Simulation summary

We ran PBEsol on wurtzite AlN:Mg (18.8% of cation sites) with compensating N vacancies (6.25% of N sites) (no applied stress, one quasirandom Al39Mg9N45 supercell, single-domain homogeneous reversal by way of the h-BN-type structure) (remark: not checked against measurements) and found that its polarization reversal barrier is 81.9 meV per formula unit and its ΔE between final and initial polarization states, E_final − E_initial, with dopants kept on their original sites is 10.4 meV per formula unit.
When Si-alloyed polar Pca2₁ Hf0.75Zr0.25O2 with Si on 3.12% of cation sites (zero stress, single Hf23Zr8SiO64 SQS cell, homogeneous polarization switching with polar and spacer layers interchanged) is calculated with r2SCAN (remark: not checked against measurements; another path to the same state is lower), the polarization reversal barrier is 42.2 meV per formula unit.
We ran HSE06 on r²SCAN+rVV10 geometries on polar orthorhombic (Pca21) HfO2 with Sc on 6.25% of the cation sites and W on 3.12% of the cation sites (stress-free, one quasi-random Hf29Sc2WO64 cell, uniform polarization reversal with the polar and spacer layers swapping roles) (remark: not checked against measurements; may be too low, as this method's own top may lie elsewhere; another path to the same state is lower) and found that its polarization reversal barrier is 37.8 meV per formula unit.
When polar orthorhombic (Pca21) HfO2 with N on 3.12% of the anion sites and H on 3.12% of the anion sites (stress-free, Hf32O60N2H2 cell, uniform polarization reversal through the tetragonal structure) is calculated with HSE06 on r²SCAN+rVV10 geometries (remark: not checked against measurements), the polarization reversal barrier is 74.8 meV per formula unit.
When ZrO2:(Zn,W) in the polar Pca2₁ phase, on 3.12% and 3.12% of cation sites respectively (zero stress, single Zr30ZnWO64 SQS cell, homogeneous polarization switching with polar and spacer layers interchanged) is calculated with HSE06 on r²SCAN+rVV10 geometries (remark: not checked against measurements; the band's highest image may be no saddle; may be too low, as this method's own top may lie elsewhere; another path to the same state is lower), the polarization reversal barrier is 20.8 meV per formula unit.
We ran r2SCAN on magnesium- and hafnium-codoped wurtzite AlN, with 16.7% and 16.7% of cation sites occupied, respectively ((0001)-oriented film at -1% epitaxial strain, biaxial, one Al32Mg8Hf8N48 special quasirandom structure, uniform switching through the hexagonal layered (h-BN-type) phase) (remark: not checked against measurements) and found that its polarization reversal barrier is 331.8 meV per formula unit, its ΔE between final and initial polarization states, E_final − E_initial, with dopants kept on their original sites is -5.8 meV per formula unit and its ½ΔP on switching, c-axis component is 122.6 μC/cm2.
When polar orthorhombic (Pca21) ZrO2 with Sr on 6.25% of the cation sites and Nb on 12.5% of the cation sites (stress-free, one quasi-random Zr26Nb4Sr2O64 cell, uniform polarization reversal through the tetragonal structure) is calculated with HSE06 on r²SCAN+rVV10 geometries (remark: not checked against measurements; the tetragonal structure is distorted), the polarization reversal barrier is 24.7 meV per formula unit.
We ran LDA on magnesium- and zirconium-codoped wurtzite AlN, with 16.7% and 16.7% of cation sites occupied, respectively ((0001) epitaxial film, -1% biaxial strain, alloy modeled by one Al32Mg8Zr8N48 SQS, polarization reversal of 48 formula units along the lowest path found without constraints) (remark: not checked against measurements) and found that its polarization reversal barrier is 66.8 meV per formula unit.